HSE run on extra H atom at an interstitial site near the amorphous Al₂O₃/amorphous InGa₃Zn₂O₈ interface, z = 1.4 Å into a-InGa₃Zn₂O₈ (z = 0 at interface 2), nearest bonded atoms 1 O at q = +1 and 2 Ga at q = -1 (remark: one site in one model; a metastable level; the glass itself may hold the carrier; this method missed its lab check) finished: Et − Ev (0/-1), a-InGa₃Zn₂O₈ = 1.96 eV, trap level (0/-1) below EC of a-InGa₃Zn₂O₈ = 0.90 eV, Et − Ev (0/-1), a-Al₂O₃ = 1.58 eV, trap level (0/-1) below EC of a-Al₂O₃ = 3.86 eV
HSE run on V_GaH_2 near the interface of amorphous HfO₂ on amorphous InGa₃Zn₂O₈, at a depth of 3.0 Å in amorphous InGa₃Zn₂O₈ from interface 1 (remark: one site in one model; a metastable level; the glass itself may hold the carrier; the passivant doesn't stay bonded at the defect; includes a wider rearrangement of the stack; an unsure charge correction; this method missed its lab check) finished: Et − Ev (+2/+1), a-InGa₃Zn₂O₈ = 2.21 eV, Et − Ev (+1/0), a-InGa₃Zn₂O₈ = 2.37 eV